Q: What does optB88-vdW//rev-vdW-DF2 give for CH2CHCHO adsorbed on the Cu(111) surface (remark: the same calculation in rev-vdW-DF2 missed its lab check on binding energies)?
A: The harmonic free energy of adsorption at 10 Pa (200 °C) is 0.53 eV, the harmonic free energy of adsorption at 10 Pa (300 °C) is 0.81 eV and the harmonic free energy of adsorption at 10 Pa (400 °C) is 1.07 eV.

Task: estimate the optB88-vdW//rev-vdW-DF2 result for cyclo-[CH2CH2CH2CH2CH2] on Si-terminated CoSi2(111) (remark: the same calculation in rev-vdW-DF2 missed its lab check on binding energies).
Answer: harmonic free energy of adsorption at 10 Pa (200 °C) 0.65 eV, harmonic free energy of adsorption at 10 Pa (300 °C) 0.88 eV and harmonic free energy of adsorption at 10 Pa (400 °C) 1.10 eV

Q: What does RPBE//rev-vdW-DF2 give for Mo(CH2CHCH2)4 adsorbed on Mo(110) (remark: the same calculation in rev-vdW-DF2 missed its lab check on binding energies)?
A: The harmonic free energy of adsorption at 10 Pa (200 °C) is 0.66 eV, the harmonic free energy of adsorption at 10 Pa (300 °C) is 0.92 eV and the harmonic free energy of adsorption at 10 Pa (400 °C) is 1.18 eV.

Task: estimate the RPBE//rev-vdW-DF2 result for MoF5/Mo5Si3(110) (Si-terminated) (remark: the same calculation in rev-vdW-DF2 missed its lab check on binding energies; some starts fell apart, so it may be short-lived).
Answer: harmonic free energy of adsorption at 10 Pa (200 °C) 0.34 eV, harmonic free energy of adsorption at 10 Pa (300 °C) 0.65 eV and harmonic free energy of adsorption at 10 Pa (400 °C) 0.95 eV

Task: estimate the r2SCAN+rVV10//rev-vdW-DF2 result for (CH3)2NNH2 adsorbed on Hf/N-terminated HfN(100) (remark: the same calculation in rev-vdW-DF2 missed its lab check on binding energies; the program warned about an electronic state).
Answer: harmonic free energy of adsorption at 10 Pa (200 °C) -0.24 eV, harmonic free energy of adsorption at 10 Pa (300 °C) 0.03 eV and harmonic free energy of adsorption at 10 Pa (400 °C) 0.30 eV

Q: What does optB88-vdW//rev-vdW-DF2 give for Al(iPr-amd)Cl2 adsorbed on Al-terminated θ-CuAl2(001) (iPr-amd: N,N'-diisopropylacetamidinate) (remark: the same calculation in rev-vdW-DF2 missed its lab check on binding energies)?
A: The harmonic free energy of adsorption at 10 Pa (200 °C) is 0.36 eV, the harmonic free energy of adsorption at 10 Pa (300 °C) is 0.72 eV and the harmonic free energy of adsorption at 10 Pa (400 °C) is 1.08 eV.

Q: What does r2SCAN+rVV10//rev-vdW-DF2 give for Al(N(CH3)2)Cl2 adsorbed on Al/Sc-terminated Al3Sc(111) (remark: the same calculation in rev-vdW-DF2 missed its lab check on binding energies)?
A: The harmonic free energy of adsorption at 10 Pa (200 °C) is -0.71 eV, the harmonic free energy of adsorption at 10 Pa (300 °C) is -0.43 eV and the harmonic free energy of adsorption at 10 Pa (400 °C) is -0.15 eV.

Task: estimate the rev-vdW-DF2 result for NO on the mixed nickel/silicon-terminated NiSi (111) surface (remark: this method missed its lab check on binding energies).
Answer: harmonic free energy of adsorption at 10 Pa (200 °C) -1.53 eV, harmonic free energy of adsorption at 10 Pa (300 °C) -1.27 eV and harmonic free energy of adsorption at 10 Pa (400 °C) -1.01 eV

Q: What does rev-vdW-DF2 give for Ti(CH3)Cl3(ads) on Si-terminated TiSi2(111), C54 phase (remark: this method missed its lab check on binding energies; some starts fell apart, so it may be short-lived)?
A: The harmonic free energy of adsorption at 10 Pa (200 °C) is 0.31 eV, the harmonic free energy of adsorption at 10 Pa (300 °C) is 0.58 eV and the harmonic free energy of adsorption at 10 Pa (400 °C) is 0.86 eV.

Q: What does optB88-vdW//rev-vdW-DF2 give for AlF adsorbed on Al-terminated Al3Ta(110) (remark: the same calculation in rev-vdW-DF2 missed its lab check on binding energies)?
A: The harmonic free energy of adsorption at 10 Pa (200 °C) is -0.08 eV, the harmonic free energy of adsorption at 10 Pa (300 °C) is 0.14 eV and the harmonic free energy of adsorption at 10 Pa (400 °C) is 0.36 eV.

Q: What does optB88-vdW//rev-vdW-DF2 give for Al(N(CH3)2)2(iPr-amd) adsorbed on Al/Co-terminated CoAl(110) (iPr-amd: N,N'-diisopropylacetamidinate) (remark: the same calculation in rev-vdW-DF2 missed its lab check on binding energies)?
A: The harmonic free energy of adsorption at 10 Pa (200 °C) is -0.30 eV, the harmonic free energy of adsorption at 10 Pa (300 °C) is 0.07 eV and the harmonic free energy of adsorption at 10 Pa (400 °C) is 0.44 eV.

Task: estimate the optB88-vdW//rev-vdW-DF2 result for CH4/IrSi(011), Si-terminated, axes b < a < c (remark: the same calculation in rev-vdW-DF2 missed its lab check on binding energies).
Answer: harmonic free energy of adsorption at 10 Pa (200 °C) 0.61 eV, harmonic free energy of adsorption at 10 Pa (300 °C) 0.76 eV and harmonic free energy of adsorption at 10 Pa (400 °C) 0.91 eV

Q: What does optB88-vdW//rev-vdW-DF2 give for Mo(PF3)6/Mo3Si(110) (Si-terminated) (remark: the same calculation in rev-vdW-DF2 missed its lab check on binding energies)?
A: The harmonic free energy of adsorption at 10 Pa (200 °C) is 0.75 eV, the harmonic free energy of adsorption at 10 Pa (300 °C) is 1.04 eV and the harmonic free energy of adsorption at 10 Pa (400 °C) is 1.33 eV.

Q: What does RPBE//rev-vdW-DF2 give for CoF2 adsorbed on Co/Si-terminated CoSi(100) (remark: the same calculation in rev-vdW-DF2 missed its lab check on binding energies; some starts fell apart, so it may be short-lived)?
A: The harmonic free energy of adsorption at 10 Pa (200 °C) is -0.82 eV, the harmonic free energy of adsorption at 10 Pa (300 °C) is -0.55 eV and the harmonic free energy of adsorption at 10 Pa (400 °C) is -0.29 eV.

Q: What does rev-vdW-DF2 give for Ru(CO)4 adsorbed on Ru(0001) (remark: this method missed its lab check on binding energies; some starts fell apart, so it may be short-lived)?
A: The harmonic free energy of adsorption at 10 Pa (200 °C) is -2.70 eV, the harmonic free energy of adsorption at 10 Pa (300 °C) is -2.39 eV and the harmonic free energy of adsorption at 10 Pa (400 °C) is -2.07 eV.

Task: estimate the RPBE//rev-vdW-DF2 result for AlHCl2 adsorbed on the W(110) surface (remark: the same calculation in rev-vdW-DF2 missed its lab check on binding energies).
Answer: harmonic free energy of adsorption at 10 Pa (200 °C) -0.85 eV, harmonic free energy of adsorption at 10 Pa (300 °C) -0.59 eV and harmonic free energy of adsorption at 10 Pa (400 °C) -0.34 eV